Simulation summary

Ta3W2Al6 [Cmmm] / PET-OMAD-S (machine-learned potential) (remark: doubtful: the cell and its end members may not have kept one structure) / ΔE<sub>mix</sub> vs. Cmmm Ta<sub>5</sub>Al<sub>6</sub> and Cmmm W<sub>5</sub>Al<sub>6</sub> -2.214 meV/atom
Al<sub>6</sub>W<sub>4</sub>Ta [Amm2] / PBEsol (remark: doubtful: the cell and its end members may not have kept one structure) / ΔE<sub>mix</sub> vs. Cmmm Ta<sub>5</sub>Al<sub>6</sub> and Cmmm W<sub>5</sub>Al<sub>6</sub> -1.824 meV/atom
Al<sub>6</sub>W<sub>3</sub>Ta<sub>2</sub> [Amm2] / r²SCAN (remark: doubtful: the cell and its end members may not have kept one structure) / ΔE<sub>mix</sub> vs. Cmmm Ta<sub>5</sub>Al<sub>6</sub> and Cmmm W<sub>5</sub>Al<sub>6</sub> -5.238 meV/atom